- Al(CH3)Cl2* → Al(CH3)Cl* + Cl* on Co(0001): harmonic transition-state theory on r2SCAN+rVV10//rev-vdW-DF2 (remark: the same calculation in rev-vdW-DF2 missed its lab check on barriers; an earlier saddle may be higher; a reactant or product has no intact minimum; further bonds break past the saddle) common logarithm of the rate constant of the back reaction in s⁻¹ per site, at 300 °C and unit coverages 11.6
- formation of Al(CH3CH(CH2)CH3)2Cl* and Rh(PF3)2* from Al(CH3CH(CH2)CH3)2* and RhCl(PF3)2* on the Al/Rh termination of RhAl(110): harmonic transition-state theory on RPBE//rev-vdW-DF2 (remark: an adsorbate has partly split; no saddle, as the path falls straight to the products) common logarithm of the rate constant of the back reaction in s⁻¹ per site, at 300 °C and unit coverages 5.8